Simulation summary

With binary-encounter-Bethe (BEB) theory on G0W0 levels//ωB97X-D3(BJ), we obtain for gaseous V(CF3)Cl3 (name: trichloro(trifluoromethyl)vanadium) (remark: not checked against measurements) a total ionization cross section at an incident electron energy of 12 eV of 0.0652 Å², a total ionization cross section at an incident electron energy of 15 eV of 1.45 Å², a total ionization cross section at an incident electron energy of 20 eV of 5.09 Å², a total ionization cross section at an incident electron energy of 30 eV of 10.8 Å², a total ionization cross section at an incident electron energy of 50 eV of 16.0 Å² and a total ionization cross section at an incident electron energy of 70 eV of 17.5 Å².
With binary-encounter-Bethe (BEB) theory on Hartree-Fock orbitals with an ωB97M-V threshold, we obtain for gaseous La(NCO)3 (name: tris(isocyanato)lanthanum) (remark: not checked against measurements) a total ionization cross section at an incident electron energy of 12 eV of 0.298 Å², a total ionization cross section at an incident electron energy of 15 eV of 1.69 Å², a total ionization cross section at an incident electron energy of 20 eV of 4.39 Å², a total ionization cross section at an incident electron energy of 30 eV of 9.40 Å², a total ionization cross section at an incident electron energy of 50 eV of 14.5 Å² and a total ionization cross section at an incident electron energy of 70 eV of 16.2 Å².
Calculations on gaseous CoCl2(NH2) (name: amidodichlorocobalt) with binary-encounter-Bethe (BEB) theory on G0W0 levels//ωB97X-D3(BJ) (remark: not checked against measurements) yield a total ionization cross section at an incident electron energy of 12 eV of 0.253 Å², a total ionization cross section at an incident electron energy of 15 eV of 1.76 Å², a total ionization cross section at an incident electron energy of 20 eV of 4.36 Å², a total ionization cross section at an incident electron energy of 30 eV of 8.03 Å², a total ionization cross section at an incident electron energy of 50 eV of 11.4 Å² and a total ionization cross section at an incident electron energy of 70 eV of 12.3 Å².
Calculations on gaseous Al(OMe)3 (name: trimethoxoaluminium) with binary-encounter-Bethe (BEB) theory on G0W0 levels//ωB97X-D3(BJ) (remark: not checked against measurements) yield a total ionization cross section at an incident electron energy of 12 eV of 0.392 Å², a total ionization cross section at an incident electron energy of 15 eV of 1.77 Å², a total ionization cross section at an incident electron energy of 20 eV of 5.29 Å², a total ionization cross section at an incident electron energy of 30 eV of 10.7 Å², a total ionization cross section at an incident electron energy of 50 eV of 15.6 Å² and a total ionization cross section at an incident electron energy of 70 eV of 16.9 Å².